DFT results

Crystal, Symmetry, System, Functional, Formation energy [eV]
Bi4Ge3O12, I-43d, "neutral Bi vacancy, Bi-rich", r2SCAN, 8.00
TaVI6, P-31m, "neutral Ta-site vacancy (v_{Ta}), Ta-rich", r2SCAN, 2.40
HfTiZnN, Cmcm, "neutral Zn-site vacancy (V_{Zn}), Zn-rich", r2SCAN, 2.13
SmTiGe, P4/nmm, "neutral Ti-site vacancy (V_{Ti}), Ti-rich", r2SCAN, 1.93
V3GeC2, P6_3/mmc, "neutral C-site vacancy (v_{C}), C-rich", r2SCAN, 0.85
Zn2HfO4, C2/m, "neutral O-site vacancy (V_{O}), O-rich", r2SCAN, 4.65
BaPd2Cd3, P6/mmm, "neutral Ba-site vacancy (V_{Ba}), Ba-rich", r2SCAN+rVV10, 2.93
Al2SiSe, I-42d, "neutral Al vacancy, Al-rich", r2SCAN, 2.57
RbHoCdSe3, Cmcm, "neutral Cd-site vacancy (V_{Cd}), Cd-rich", r2SCAN+rVV10, 2.90
MgGa2SnN4, Pc, "neutral N-site vacancy (V_{N}), N-rich", r2SCAN, 2.59
Na2CdS2, P3m1, "neutral Cd-site vacancy (V_{Cd}), Cd-rich", r2SCAN+rVV10, 2.81
CaIrIn2, Cmcm, "neutral In-site vacancy (V_{In}), In-rich", r2SCAN, 2.21
sulvanite Cu3NbTe4, P-43m, "neutral Cu vacancy, Cu-rich", r2SCAN+rVV10, 1.02
YCu2ScTe4, I-4, "neutral Cu vacancy, Cu-rich", r2SCAN+rVV10, 0.65
SrAg11, I41/amd, "neutral Sr vacancy, Sr-rich", r2SCAN, 3.30
Y2MnFeO6, P2_1/c, "neutral Mn-site vacancy (V_{Mn}), Mn-rich", r2SCAN+U, 3.83